Simulation summary

Compound; Symmetry; System; Functional; Result
δ-Y2S3; P21/m; electrons; HSE06 with spin–orbit coupling; "thermopower at 600 K for a doping level of 1e+18 cm⁻³ -546 μV/K; thermopower at 600 K for a doping level of 1e+19 cm⁻³ -349 μV/K; thermopower at 600 K for a doping level of 1e+20 cm⁻³ -167 μV/K; thermopower at 600 K for a doping level of 1e+21 cm⁻³ -45 μV/K"
YMoN3; Ama2; T/K = 600; r²SCAN; "frequency below which phonons contribute 50% of κ_L 67 cm^-1; frequency below which phonons contribute 90% of κ_L 314 cm^-1"
Cs2Pd3S4; Fmmm; -; r2SCAN+rVV10 and r2SCAN; "Fröhlich α (holes) 2.29; h⁺ polaron binding energy 31 meV; polaron mass for holes 2.8 m₀; averaged LO-phonon energy E_LO 13 meV"
Ag2SeO4; Fddd; -; r²SCAN; "phonon free energy at 50 K 55 meV/atom; phonon free energy at 100 K 50 meV/atom; phonon free energy at 200 K 30 meV/atom; phonon free energy at 298 K 2 meV/atom; phonon free energy at 600 K -121 meV/atom; phonon free energy at 1000 K -340 meV/atom"